First-principles data

According to r2SCAN with HSE06 band edges, Zn on Al's site in ScAl7N8 in Cm (an ordered alloy, on the 2a site with 4 N neighbours at a mean 1.91 Å, in the growth that favours it most, with chemical potentials relative to the elements of 0 eV for Zn and -2.23 eV for Al) (remark: the host itself is unstable; the chemical potentials are unsure; not checked against measurements) has an E$_f$(q = +1, E$_F$ = E$_{VBM}$) of 2.49 eV, an E$_f$(q = -1, E$_F$ = E$_{VBM}$) of 3.61 eV, an E$_f$(q = -2, E$_F$ = E$_{VBM}$) of 9.52 eV and a defect formation energy at mid-gap of 0.94 eV.
At the HSE06 level, Sr on Si's site in 3C-SiC in F-43m (with the pure elements as reservoirs) (remark: not checked against measurements) shows an E$_f$(q = -2, E$_F$ = E$_{VBM}$) of 11.76 eV.